First-principles data

formula	space group	case	functional	remark	result
amorphous SiO2 with 4.1 OH/nm²	-	reaction O-H* + APTES → O-Si(OEt)2(C3H8N)* + EtOH (APTES = (3-aminopropyl)triethoxysilane), 1.45 nm² cell	rev-vdW-DF2//r2SCAN+rVV10	r2SCAN+rVV10 missed its lab check on barriers; a lower path may exist; one patch of a glass that a learned potential made; the slab has a lower form	E_TS − E_IS, with the adsorbed state as initial state (IS) 1.09 eV; E_TS relative to the separated reactants -0.58 eV
gaseous TiCp(OH)3	-	name: (cyclopentadienyl)trihydroxotitanium	ωB97X-D3(BJ)	-	smallest O–Ti–O bond angle 102 degrees; maximum O-Ti-O angle 105 degrees
wurtzite aluminum nitride	P63mc	Zr atom occupying an Al lattice site (ZrAl)	DD-RSH-CAM	less sure for a partly filled d or f shell; this method missed its lab check	(+1/0) thermodynamic transition level above the valence band edge 5.20 eV; (+1/0) thermodynamic transition level below the conduction band edge 1.20 eV; (0/-1) thermodynamic transition level above the valence band edge 5.85 eV; (0/-1) thermodynamic transition level below the conduction band edge 0.55 eV
MnP-type tungsten phosphide	Pnma	r2SCAN structure, axes b < a < c	LAK + Boltzmann transport with a constant mean free path	the same calculation in r2SCAN missed its lab check; so anisotropic that a polycrystal's value can lie far from the mean	normal Hall coefficient at 295 K (low field along a, negative for n-type conduction) -3.33 ×10⁻¹⁰ m³/C; low-field ordinary Hall constant at 295 K for a field applied along the b direction (positive if hole-like) -6.40 ×10⁻¹⁰ m³/C; ordinary Hall coefficient R_0 in the low-field limit (T = 295 K, H ∥ c, negative for electrons) 3.56 ×10⁻¹⁰ m³/C; direction-averaged initial slope dρ_H/dB of the ordinary Hall resistivity at 295 K (negative if electron-like) -2.06 ×10⁻¹⁰ m³/C
*CH3C(CH)CH2 → *CH2C(CH)CH2 + *H over Ru(10-15)	-	-	harmonic transition-state theory on r2SCAN+rVV10//rev-vdW-DF2	the same calculation in rev-vdW-DF2 missed its lab check on barriers	log₁₀ of the forward rate constant k_f (s⁻¹) at 200 °C 13.0; log₁₀ of the forward rate constant k_f (s⁻¹) at 300 °C 13.1; log₁₀ of the forward rate constant k_f (s⁻¹) at 400 °C 13.1; log10 of the reverse rate constant in s⁻¹ at 300 °C, per site at unit coverages 5.7
nitrogen incorporated in place of oxygen in the amorphous In2O3 network	-	charge +1, as N bonded to an O, with O bonded to In at 2.32 Å, In at 2.33 Å, In at 2.41 Å, In at 2.57 Å, and N bonded to In at 2.13 Å, In at 2.19 Å, In at 2.23 Å	r2SCAN	a learned potential made the glass	O-N bond length 1.533 Å; highest local vibrational mode frequency of the defect (harmonic, frozen host) 751 cm^-1; q_Bader of that O -0.91 e; q_Bader of that N -0.88 e
hydroxylated m-ZrO2(-111) with 4.5 bridging OH/nm²	-	tricarbonyl(trimethylenemethane)ruthenium adsorbed on a full inhibitor layer of 3-hexyne (bound by hexyne + H* → C6H11*; 3.0 per nm²), less one molecule per cell,, 1.33 nm² cell	optB88-vdW//r2SCAN+rVV10	not checked against measurements; includes a rearrangement of the surface; the reference layer relaxed to a lower form	adsorption energy for molecular (undissociated) adsorption, negative if favourable -0.76 eV
wurtzite-type AlN with beryllium substituted on 12.5% and tin on 12.5% of the cation sites	-	stress-free, one quasi-random Al36Be6Sn6N48 cell	HSE06	the same calculation in r2SCAN+rVV10 missed its lab check	ε_∞,⊥ 4.49; out-of-plane optical dielectric constant (parallel to c) 4.71
*CH3 → *CH2 + *H over Rh(211)	-	-	harmonic transition-state theory on rev-vdW-DF2	this method missed its lab check on barriers	log₁₀ of the forward rate constant k_f (s⁻¹) at 200 °C 9.6; log₁₀ of the forward rate constant k_f (s⁻¹) at 300 °C 10.2; log₁₀ of the forward rate constant k_f (s⁻¹) at 400 °C 10.6; log10 of the reverse rate constant in s⁻¹ at 300 °C, per site at unit coverages 8.7
the reaction MoI* + H* → Mo* + HI* on Mo(321)	-	-	r2SCAN+rVV10//rev-vdW-DF2	the same calculation in rev-vdW-DF2 missed its lab check; no saddle, and the path may rise further; the top lies below the separated reactants or products	maximum energy along the proposed reaction path, relative to the separately adsorbed reactants 2.22 eV
sinoite (disilicon dinitride oxide)	-	B atom occupying a N lattice site (BN)	r2SCAN	-	number of unpaired electrons (q = +4) 0.0; number of unpaired electrons (q = +3) 1; number of unpaired electrons (q = +2) 0.0; number of unpaired electrons (q = +1) 1; number of unpaired electrons (q = 0) 0.0; number of unpaired electrons (q = -1) 1
La,Ge-codoped polar orthorhombic (Pca2_1) ZrO2 with La on 12.5% and Ge on 6.25% of the cation sites and compensating vacancies on 3.12% of the O sites	-	stress-free, one quasi-random Zr26La4Ge2O62 cell	r2SCAN	not checked against measurements; the polar phase is strongly distorted; a more distorted form of the stress-free polar phase is lower	one third of the trace of the optical dielectric tensor 4.82